DFT results

## splitting of Si(OH)2F-OH at its Si-O bond by H2F3⁻ dissolved in water, 3 added explicit waters, c(etchant) = 1 mol/L, along the associative path
ωB97M-V/SMD//B3LYP-D4 results
remark: this method missed its lab check
ΔG‡ component at 25 °C from the electronic energy in vacuum: -114.4 kJ/mol
solvation contribution to the Gibbs free energy of activation (implicit solvent, 25 °C): 71.6 kJ/mol
zero-point correction to the Gibbs free energy barrier at 25 °C: 15.1 kJ/mol
thermal correction to ΔH‡ at 25 °C (ZPE not included): -2.9 kJ/mol
−TΔ‡S (25 °C): 59.4 kJ/mol

## monoclinic hafnium(IV) oxide, Ti-Mg pair (Ti_Hf–Mg_Hf), net spin moment: 0 μB for charge -2, 1 μB for charge -3
DD-r2SCAN results
remark: the pair isn't bound at some charges; such values missed their lab check
vertical PL energy, conduction band electron captured by the defect at q = -2: 0.77 eV
E_abs for electron photoemission to the conduction band from q = -3 (vertical): 2.98 eV

## crystalline AlP (F-43m) containing 6.25 O_P impurities per hundred P sites (1.5×10²¹ cm⁻³), ordered neutral dopants, r2SCAN lattice parameters of the pristine host, site symmetry 3m, spin-orbit coupling neglected
LAK on r2SCAN geometries results
remark: not checked against measurements; other states lie between the host-like edges
computed ΔE_g on doping (host-like band edges): 0.073 eV

## N_Ge–H complex near the Ge(001)/GeO2 interface, 4.0 Å from interface 1 on the Ge side
HISS results
remark: one site in one model; shallow levels aren't counted
most stable defect charge state with the Fermi energy at the top of the germanium valence band: 0.00 e
stable charge q with the Fermi energy at the bottom of the Ge conduction band: -2 e

## hafnium diboride (HfB2) (P6/mmm, hexagonal), AlB2 prototype, fully relaxed shear in the (0001)[1-100] slip system
GGA-PBEsol results
remark: the same calculation in r2SCAN missed its lab check; in r2SCAN an instability sets in before the peak
ideal shear strength (ISS) taken as the first peak in true stress: 44.8 GPa

## clean p(2×2)-reconstructed Si0.5Ge0.5(100) surface with asymmetric dimers, C atom (in C2H6Ga; bonded to 3 H and Ga; one of 2 alike) of reacted GaMe3 (split into C2H6Ga (on Ge) and CH3 (on Si)), adsorption density 0.82 nm⁻²
r2SCAN+rVV10 results
remark: one random arrangement of the alloy; other products may be lower
C–H bond length: 1.09 Å
C–Ga bond length: 1.96 Å
vertical offset Δz from the highest non-H atom of the pre-adsorption surface: 2.7 Å

## N_O + H near the interface of amorphous Al2O3 on amorphous InGaZnO4, 0.2 angstroms inside the InGaZnO4 (amorphous) from interface 1
r2SCAN meta-GGA results
remark: one site in one model; not checked against measurements
E_bind of H (isolated-atom reference, positive = stable against loss of the atom), same charge 0 with and without the atom: 4.34 eV
binding energy of H relative to a free H atom (positive if bound), Fermi level at the CBM of amorphous InGaZnO4: 4.20 eV

## third transition state in the aqueous cleavage of the Si-O bond of Si(OH)2F-OH by H2F3⁻, 3 further explicit waters, etchant at 1 mol/L, associative path; at this point: Si-O breaks
B3LYP-D4/C-PCM results
length of the Si–O bond to the leaving group: 2.432 Å
magnitude of the unstable-mode frequency: 48 cm^-1